formula  space group  theory  result
Li2CN2  I4/mmm  HSE06  calculated minimum vertical gap between the valence and conduction bands 4.92 eV
NaNi₃O₅  Pnma, no. 62  r2SCAN  K_0 131 GPa